Simulation summary

| crystal | space group | case | functional | remark | result |
|---|---|---|---|---|---|
| rhombohedral Cr2Se3 | R-3 | -3% biaxial strain in the (0001) plane | r²SCAN | - | net moment 1.20 μB per atom |
| CdSnSSe | Pmm2, no. 25 | - | rVV10 | - | density of states within about 0.2 eV of the Fermi level 0.237 states/eV per atom |
| TaW4Mo5 | P4/mmm, no. 123 | - | PBEsol | - | volume 15.6 Å³ per atom |
| Zr2Co2Li | Immm, no. 71 | -3% uniaxial strain along [010] | MS2 | doubtful: the average over energy may be far from the value at the Fermi level itself, and can even change the other way | density of states within about 0.2 eV of the Fermi level 0.800 states/eV per atom |
| Mo2Re2S7Se | P3m1, no. 156 | - | r²SCAN+D3(BJ) | - | density of states within about 0.4 eV of the Fermi level 0.492 states/eV per atom |
| Cs2BiSbO4 | C2, no. 5 | - | LDA | - | mean electron mass 0.90 electron masses |
| InBP2 | P-4m2, no. 115 | - | r²SCAN+D3(BJ) | - | volume 17.6 Å³ per atom |
| SrCaCd4Al4N8 | P1 | - | SOGGA11 | - | mean electron mass 0.26 electron masses |